HSE06 predicts that ZnSn₂O₅ (Pmn2₁, No. 31) has a ΔEf of -1.63 eV per atom. r2SCAN+U predicts that Al₂CrMoO₆ (P3̄m1, No. 164) has a ΔEf of -2.75 eV per atom. r2SCAN gives BaBi₇O (P3̄m1, No. 164) a ΔEf of -0.57 eV per atom. PBEsol predicts that ScRu₂Ge₂ (I4/mmm, No. 139) has a ΔEf of -0.51 eV per atom.